Computed values

the gas-phase dissociation Rh(CO)(N2)⁺ → Rh(CO)⁺ + N2; ωB97M-V//ωB97X-D3(BJ) (remark: not checked against measurements); fragmentation energy at 0 K 0.88 eV
gas-phase dissociation GeMe3(vinyl)⁺ → GeMe2(vinyl)⁺ + CH3; ωB97M-V//ωB97X-D3(BJ) (remark: not checked against measurements); fragmentation energy at 0 K 0.63 eV
the gas-phase dissociation GaH3(AsH3)⁺ → GaH2(AsH3)⁺ + H; ωB97M-V//ωB97X-D3(BJ) (remark: not checked against measurements); fragmentation energy at 0 K 0.15 eV
gas-phase dissociation AlH(nBu)⁺ → Al(nBu) + H⁺; ωB97M-V//ωB97X-D3(BJ) (remark: not checked against measurements); fragmentation energy at 0 K 9.57 eV
gas-phase dissociation Te(vinyl)Cl⁺ → Te(vinyl)⁺ + Cl; ωB97M-V//ωB97X-D3(BJ) (remark: not checked against measurements); fragmentation energy at 0 K 2.64 eV
gas-phase reaction ZrF2Cl⁻ → ZrFCl⁻ + F; ωB97M-V//ωB97X-D3(BJ) (remark: not checked against measurements; a ground state's spin is unsure); fragmentation energy at 0 K 6.71 eV
gas-phase reaction CoCl2(C2H4)⁻ → CoCl(C2H4)⁻ + Cl; ωB97M-V//ωB97X-D3(BJ) (remark: not checked against measurements; spin-contaminated); fragmentation energy at 0 K 4.67 eV
the gas-phase dissociation Zn(OH)(hfac)⁻ → Zn(hfac) + OH⁻, hfac: hexafluoroacetylacetonato; ωB97M-V//ωB97X-D3(BJ) (remark: not checked against measurements); fragmentation energy at 0 K 4.43 eV
I loss from SiCl2I⁺ to give SiCl2⁺ in the gas phase; ωB97M-V//ωB97X-D3(BJ) (remark: not checked against measurements); fragmentation energy at 0 K 3.27 eV
the gas-phase dissociation SiH3Ph⁺ → SiH2Ph⁺ + H; ωB97M-V//ωB97X-D3(BJ) (remark: not checked against measurements); fragmentation energy at 0 K 1.57 eV
gas-phase dissociation Ti(C5Me5)(OMe)3⁻ → Ti(C5Me5)(OMe)2 + OCH3⁻; ωB97M-V//ωB97X-D3(BJ) (remark: not checked against measurements); fragmentation energy at 0 K 2.62 eV
gas-phase dissociation La(SiH3)3⁺ (rearranged) → La(SiH3)2⁺ (rearranged) + SiH3; ωB97M-V//ωB97X-D3(BJ) (remark: not checked against measurements); fragmentation energy at 0 K 1.66 eV
dissociation of gaseous Ir(O)H2⁺ into Ir(O)H and H⁺; ωB97M-V//ωB97X-D3(BJ) (remark: not checked against measurements); fragmentation energy at 0 K 7.24 eV
the gas-phase dissociation GeH2(C2H4)⁺ → GeH(C2H4)⁺ + H; ωB97M-V//ωB97X-D3(BJ) (remark: not checked against measurements); fragmentation energy at 0 K 1.87 eV
RhBr4⁻(g) → RhBr3(g) + Br⁻(g); ωB97M-V//ωB97X-D3(BJ) (remark: not checked against measurements; a ground state's spin is unsure); fragmentation energy at 0 K 2.79 eV
gas-phase dissociation C6F5⁻ → C6F4 (SMILES Fc1c#cc(F)c(F)c1F) + F⁻, parent molecule: pentafluorophenyl radical; ωB97M-V//ωB97X-D3(BJ) (remark: not checked against measurements); fragmentation energy at 0 K 3.81 eV